tetragonal Sr2PtO4 (space group I41/acd, No. 142) was studied in r2SCAN meta-GGA, where its volume per atom equals 14.0 Å3/atom. rhombohedral Cu18Ga (space group R-3, No. 148) was studied in r2SCAN meta-GGA, where its heat of formation equals -0.02 eV/atom.